Formula & Space group & Method & Result \\
\hline
YScCu4 & F-43m & r2SCAN & plasma frequency 5.10 eV; rms Fermi velocity 4.38 ×10⁵ m/s; resistivity times mean free path 8.58 ×10⁻¹⁶ Ω m² \\
Sc2La2Sb2P & I4/mmm & r2SCAN+rVV10 & interband ε2 (0.5 eV) 38; interband ε2 (0.75 eV) 18; interband ε2 (1 eV) 12; interband ε2 (1.25 eV) 12; interband ε2 (1.5 eV) 9.9; interband ε2 (2 eV) 8.5 \\
Y7Pt2S2 & Imm2 & r2SCAN & permittivity at 633 nm (ε1) 0.77; permittivity at 633 nm (ε2) 13 \\
LaLi2NaP2 & P-3m1 & r2SCAN & hole mass (in the ab plane) 1.8 m_e; hole mass (along c) 0.26 m_e \\
Ag8GaAl2 & C2/m & r2SCAN & quadrupole coupling size (Al) 2.20 MHz; highest NQR line (Al) 0.652 MHz \\
Pu3AgCs2O12 & R-3m & r2SCAN & sizes of spin moments (with spin-orbit coupling, Pu) 0.97 μB; net spin moment (with spin-orbit coupling) 0.97 μB per formula unit \\
Fe2NaKBr8 & P-3 & r2SCAN+U+rVV10 & electron density of states mass 21 m_e; effective density of conduction states at 300 K 2.3e+21 per cm³; distance to the next conduction band of its spin 0.00 eV; hole mass 6.1 m_e; hole density of states mass 6.8 m_e; effective density of valence states at 300 K 4.5e+20 per cm³ \\
PtY3 & Cmcm & r2SCAN & nearest neighbours (Y–Pt) 2.89 Å \\
AgOsLa2C & P4/mmm & r2SCAN & formation energy -0.31 eV per atom \\
InAuAg2Br6 & R3 & HSE06 & calculated band gap 2.10 eV \\
ZnY4S2 & Cmcm & r2SCAN & quadrupole coupling size (S) 0.879 MHz; highest NQR line (S) 0.489 MHz \\
Rb2CuCdF6 & P4/mmm & HSE06 & sizes of the largest moments within atomic spheres (Cu) 0.84 μB \\
In2Ag2ScYLi2 & P-4m2 & r2SCAN & permittivity at 633 nm (ε1) 7.5; permittivity at 633 nm (ε2) 18 \\
hexagonal PuH3 & P6_3/mmc & r2SCAN shifted to the HSE06 gap & refractive index at 589 nm (across c) 2.81; refractive index at 589 nm (along c) 3.19 \\
Ru2Er2O7 & Fd-3m & r2SCAN & mean spins with what they induce (Ru) 1.87 μB \\
Pd8AsP2 & C2/m & r2SCAN & volume 14.8 Å³ per atom \\